| Formula | Symmetry | System | Functional | Plasma frequency ω_p of the free electrons [eV] |
|---|---|---|---|---|
| KBa3Bi4O12 | R-3m | - | r2SCAN, from the optical spectrum | 3.38 |
| NaPdCd2 | Fm-3m, No. 225 | - | r2SCAN, from the optical spectrum | 7.52 |
| CaCuGa | Pnma, No. 62 | - | r2SCAN, from the optical spectrum | 4.15 |
| Li2Cd2In | P4/mbm | - | r2SCAN, from the optical spectrum | 6.24 |
| RbPt3B | P6/mmm, No. 191 | - | r2SCAN, from the optical spectrum | 4.53 |
| TaSiC2 | P3m1, No. 156 | - | r2SCAN+rVV10, from the optical spectrum | 3.61 |
| Sr7Ti9P4O16 | P4/mmm | wavelength: 555, thickness: 200 | r2SCAN, from the optical spectrum | 2.13 |
| CsCl-type tin antimonide | - | - | r2SCAN, from the optical spectrum | 10.38 |
| WCrP2 | P63/mmc, No. 194 | wavelength: 633, thickness: 10 | PBEsol, from the optical spectrum | 4.75 |
| CaPt6B4 | P-3m1, No. 164 | - | r2SCAN+rVV10, from the optical spectrum | 4.27 |
| SrIn6Al | Fm-3m, No. 225 | wavelength: 532, thickness: 10 | PBEsol, from the optical spectrum | 6.96 |
| niobium dioxide | Pbcn, No. 60 | wavelength: 633, thickness: 200 | PBEsol, from the optical spectrum | 2.96 |
| Ti5Tc2Zn | P4/mmm, No. 123 | wavelength: 633, thickness: 10 | r2SCAN, from the optical spectrum | 3.79 |
| NaBe2As2 | I4/mmm | - | r2SCAN+rVV10, from the optical spectrum | 5.24 |
| PtSbTe | P213, No. 198 | - | r2SCAN+rVV10, from the optical spectrum | 4.01 |
| Sr3MgPt2 | P21/m, No. 11 | - | r2SCAN+rVV10, from the optical spectrum | 2.77 |